{"formula": "Au4ZrS4", "sg": "I-42m", "xc": "PBEsol", "remark": "without LO-TO splitting", "highest zone-center phonon frequency [cm-1]": 343}
{"formula": "tetragonal PtFe₂Pd", "sg": "P4/mmm, No. 123", "xc": "WC", "density of states within about 0.4 eV of the Fermi level [states/eV per atom]": 0.784, "spin polarisation near the Fermi level [%]": -49.56, "largest spin moment on one atom [μB]": 2.885}